* TiTaC2 (space group R-3m, No. 166), vanadium atom occupying a tantalum lattice site, site fraction 1/8: DFT-PBEsol substitution energy E_sub 0.6 eV
* face-centered cubic Pd, zinc at a substitutional site, site fraction 1/27: DFT-PBE (remark: doubtful: it includes the strain energy of another functional's geometry) substitution energy E_sub -1.5 eV
* Si3GeSn2 (space group Imm2, No. 44), cobalt atom occupying a silicon lattice site (next to 4 Sn), site fraction 1/15: DFT-PBEsol substitution energy E_sub 1.4 eV
* BaSb2O6 (space group P-31m, No. 162), strontium atom occupying a barium lattice site, site fraction 1/6: PET-OMat-S (machine-learned potential) substitution energy E_sub 0.1 eV
* CaRh2 (space group Fd-3m, No. 227), nickel atom occupying a rhodium lattice site, site fraction 1/16: r²SCAN+rVV10 substitution energy E_sub 0.2 eV
* BaAl4 (space group I4/mmm), Ga substituting for Al (5-fold site), under +1.5% of biaxial strain in the (001) plane, 1 in 20: PET-OMat-S (machine-learned potential) substitution energy E_sub -0.3 eV
* TaMoCuAl5 (space group P4/mmm, No. 123), gallium atom occupying an aluminum lattice site (next to 6 Al, 2 Cu, 2 Mo and 2 Ta), site fraction 1/20: DFT-PBEsol substitution energy E_sub 0.1 eV
* Ga2AlAs3 (space group P63mc), Cd substituting for Ga (site 2 of 2), 1 in 12: SevenNet-0 (machine-learned potential) substitution energy E_sub 0.6 eV
* Ga3Al4As7 (space group Cm, No. 8), tin atom occupying a gallium lattice site (site 2 of 3), site fraction 1/9: DFT-PBE (remark: doubtful) substitution energy E_sub 1.2 eV
* In2GaP3 (space group P3m1), Sn substituting for In (site 2 of 2), 1 in 8: DFT-PBE (remark: doubtful: it includes the strain energy of another functional's geometry) substitution energy E_sub 1.0 eV
* Hf2MoSiC4 (space group P3m1, No. 156), nitrogen atom occupying a carbon lattice site (next to 1 Hf and 3 Mo), site fraction 1/16: SCAN (remark: doubtful: it includes the strain energy of another functional's geometry) substitution energy E_sub -1.6 eV
* body-centered cubic W, manganese at a substitutional site, site fraction 1/32: DFT-PBEsol substitution energy E_sub 0.6 eV
* ordered Sn0.25Si0.75 (space group P-4m2, No. 115), antimony atom occupying a tin lattice site, site fraction 1/8: MACE-MPA-0 (machine-learned potential) substitution energy E_sub 0.2 eV
* ordered W0.5Mo0.5S2 (space group P-6m2, No. 187), iron atom occupying a molybdenum lattice site, site fraction 1/4: MACE-MPA-0 (machine-learned potential) (remark: doubtful: it includes the strain energy of another functional's geometry) substitution energy E_sub 2.4 eV
* Hg2ZnTe3 (space group C2), Cd substituting for Hg, 1 in 8: DFT-PBE substitution energy E_sub -0.4 eV
* Mg2ZnS3 (space group Immm, No. 71), gold atom occupying a zinc lattice site, site fraction 1/5: revPBE+D3 (remark: doubtful: it includes the strain energy of another functional's geometry) substitution energy E_sub 2.0 eV